| Formula | Symmetry | System | Theory | Defect formation energy [eV] |
|---|---|---|---|---|
| intermetallic Hf₆Ir₅Rh | P1̄ | neutral vacant iridium site (next to 7 Hf and 4 Ir), 24-atom cell, chemical potentials of the pure elements | PET-OMat-S (machine-learned potential) | 2.36 |
| intermetallic MnCu₂Ga | P4/mmm | neutral manganese on the copper site, 32-atom cell, chemical potentials of the pure elements | MACE-MPA-0 (machine-learned potential) | 0.18 |